According to r2SCAN+U, ZnCoF5 (P-1) has an energy above hull of 33 meV/atom and a density of 4.27 g/cm³.